DFT results

When a gain peak (mostly the umbrella of CH3 bonded to Al) in the infrared difference spectrum (after less before, reacting groups only, field normal to the surface, 20 cm-1 line width) of the step O-SiMe3* + AlMe3 → O-AlMe2* + SiMe4 (earlier: SiMe3(NMe2) binds at O-H and loses NMe2 as HNMe2) on low-cristobalite SiO$_2$(101) (single-silanol coverage: 4.9 nm⁻²) (supercell cross-section 1.6 nm²) is calculated with r2SCAN+rVV10 (remark: not checked against measurements; the product may have lower forms), the increase in infrared intensity per cell (equivalent single line of the same height) is 13 km/mol.